With DFT (r2SCAN), we obtain for Pt2MoCrTi4 in P4/mmm, no. 123 (with the lattice vectors of Ti4CrMoCo2) (remark: doubtful: the cells may be in different spin or electronic states, so their differences needn't come from the stated change) a density of states N(E) averaged over approximately EF ± 0.2 eV of 0.602 states/eV per atom, an isotropic shear modulus μ (Hill approximation) of 69.85 GPa, a Young's modulus E in the Hill approximation of 191.0 GPa, a single-crystal elastic constant C11 of 349.6 GPa, a single-crystal elastic constant C12 of 204.5 GPa and a single-crystal elastic constant C13 of 168.7 GPa.
Calculations on Fe2PtPdNi4 in P4/mmm with HISS yield a density of states N(E) averaged over approximately EF ± 0.2 eV of 0.228 states/eV per atom, a degree of spin polarisation around EF of -37.92 % and a max. atomic spin moment ms of 3.541 μB.
With rev-vdW-DF2, we obtain for Al3PtIr2 in P4/mmm, no. 123 a density of states N(E) averaged over approximately EF ± 0.2 eV of 0.210 states/eV per atom, an isotropic shear modulus μ (Hill approximation) of 90.72 GPa, a Young's modulus E in the Hill approximation of 239.1 GPa, a single-crystal elastic constant C11 of 389.0 GPa, a single-crystal elastic constant C12 of 111.6 GPa and a single-crystal elastic constant C13 of 181.1 GPa.
With DFT-PBEsol, we obtain for CuPt-ordered InAs0.5Sb0.5 (remark: doubtful) a density of states N(E) averaged over approximately EF ± 0.2 eV of 0.042 states/eV per atom.
With DFT-PBEsol, we obtain for Sn2InAu4Sb in Pmm2, no. 25 a density of states N(E) averaged over approximately EF ± 0.2 eV of 0.407 states/eV per atom.
With DFT-PBEsol, we obtain for CoRh5 in P-3m1, no. 164 ((0001) biaxial strain, ε = -0.5%) a density of states N(E) averaged over approximately EF ± 0.2 eV of 1.265 states/eV per atom, a degree of spin polarisation around EF of -6.35 %, a max. atomic spin moment ms of 1.663 μB, a magneto-crystalline anisotropy energy (MAE) per volume (positive values favour an easy axis) of 0.131 MJ/m³, an orbital magnetic moment μL of the most magnetic species of 0.093 μB and an E_strain of 1.445 meV atom⁻¹.
With DFT (LDA), we obtain for RhSc2Mg in P4/mmm, no. 123 (with the lattice vectors of MgSc2Co) a density of states N(E) averaged over approximately EF ± 0.2 eV of 0.676 states/eV per atom.
With DFT (r2SCAN), we obtain for MnLaNP in P4/nmm, no. 129 a density of states N(E) averaged over approximately EF ± 0.2 eV of 0.138 states/eV per atom, a degree of spin polarisation around EF of 22.37 % and a max. atomic spin moment ms of 1.970 μB.